{"compound": "PbF2", "space_group": "Fm-3m", "method": "PBEsol", "Hill-averaged Poisson ratio": 0.359, "polycrystalline P-wave velocity [km/s]": 3.710, "polycrystalline transverse sound velocity [km/s]": 1.739, "elastic-constant Debye temperature TD [K]": 226.5, "observed": "Poisson's ratio 0.33 (β), longitudinal speed of sound 3.43 km/s (fluorite, polycrystal), transverse speed of sound 1.717 km/s (fluorite, single crystal, 300 K, Hill average of single-crystal constants, ultrasonic pulse), Debye temperature 221.2 K (fluorite, single crystal, 300 K, from elastic constants, from Hill average velocities, ultrasonic pulse)"}
{"compound": "V₃SnN", "space_group": "Pm-3m, No. 221", "method": "LDA", "Hill-averaged Poisson ratio": 0.327, "polycrystalline P-wave velocity [km/s]": 6.736, "polycrystalline transverse sound velocity [km/s]": 3.412, "elastic-constant Debye temperature TD [K]": 493.0}
{"compound": "HfSb₂", "space_group": "I4/mcm, No. 140", "method": "PBEsol", "Hill-averaged Poisson ratio": 0.267, "polycrystalline P-wave velocity [km/s]": 4.139, "polycrystalline transverse sound velocity [km/s]": 2.334, "elastic-constant Debye temperature TD [K]": 271.4}
{"compound": "Au₂AgIn", "space_group": "C2/m, No. 12", "method": "PBEsol", "Hill-averaged Poisson ratio": 0.413, "polycrystalline P-wave velocity [km/s]": 3.329, "polycrystalline transverse sound velocity [km/s]": 1.279, "elastic-constant Debye temperature TD [K]": 165.3}
{"compound": "TaNiGa", "space_group": "F-43m", "method": "PBEsol", "Hill-averaged Poisson ratio": 0.274, "polycrystalline P-wave velocity [km/s]": 5.287, "polycrystalline transverse sound velocity [km/s]": 2.951, "elastic-constant Debye temperature TD [K]": 394.4}
{"compound": "K₂TiTeO₆", "space_group": "Fm-3m, No. 225", "method": "LDA+U", "Hill-averaged Poisson ratio": 0.217, "polycrystalline P-wave velocity [km/s]": 8.355, "polycrystalline transverse sound velocity [km/s]": 5.020, "elastic-constant Debye temperature TD [K]": 730.5}
{"compound": "half-Heusler ZrIrAs", "space_group": "F-43m, No. 216", "method": "r2SCAN", "Hill-averaged Poisson ratio": 0.325, "polycrystalline P-wave velocity [km/s]": 5.023, "polycrystalline transverse sound velocity [km/s]": 2.561, "elastic-constant Debye temperature TD [K]": 319.2}
{"compound": "Sc₃Au", "space_group": "Pm-3n, No. 223", "method": "PBEsol", "Hill-averaged Poisson ratio": 0.385, "polycrystalline P-wave velocity [km/s]": 3.986, "polycrystalline transverse sound velocity [km/s]": 1.725, "elastic-constant Debye temperature TD [K]": 213.1}
{"compound": "CsK2P", "space_group": "Fm-3m", "method": "LDA", "Hill-averaged Poisson ratio": 0.277, "polycrystalline P-wave velocity [km/s]": 3.303, "polycrystalline transverse sound velocity [km/s]": 1.835, "elastic-constant Debye temperature TD [K]": 194.6}
{"compound": "ScIrRhGa", "space_group": "F-43m, No. 216", "method": "HSE06", "Hill-averaged Poisson ratio": 0.282, "polycrystalline P-wave velocity [km/s]": 5.388, "polycrystalline transverse sound velocity [km/s]": 2.970, "elastic-constant Debye temperature TD [K]": 401.1}
{"compound": "Mo₂CuRh", "space_group": "Pmm2, No. 25", "method": "PBEsol", "Hill-averaged Poisson ratio": 0.343, "polycrystalline P-wave velocity [km/s]": 5.993, "polycrystalline transverse sound velocity [km/s]": 2.933, "elastic-constant Debye temperature TD [K]": 408.6}
{"compound": "Lu2PtPd", "space_group": "Fm-3m", "method": "r2SCAN", "Hill-averaged Poisson ratio": 0.343, "polycrystalline P-wave velocity [km/s]": 3.629, "polycrystalline transverse sound velocity [km/s]": 1.776, "elastic-constant Debye temperature TD [K]": 219.2}